Computed values

1. surface reaction CH3OH(ads) → CH2OH(ads) + H(ads) on Cp-covered Mo(321) (2.4 Cp nm⁻²), 1.67 nm² of surface per periodic cell: harmonic transition-state theory on r2SCAN+rVV10//rev-vdW-DF2 (remark: the same calculation in rev-vdW-DF2 missed its lab check on clean surfaces' barriers; the layer has a lower arrangement that the search missed; any barrier to entering the layer is left out) log10 of the reaction probability per collision from the gas (300 °C, if the layer doesn't block it) -3.6
2. reaction N2H4* → 2 NH2* on Ru(0001) precovered with 2.9 tmm per nm², 1.02 nm² cell, tmm: trimethylenemethane: harmonic transition-state theory on RPBE//rev-vdW-DF2 (remark: any barrier to entering the layer is left out) log10 of the reaction probability per collision from the gas (300 °C, if the layer doesn't block it) -15.4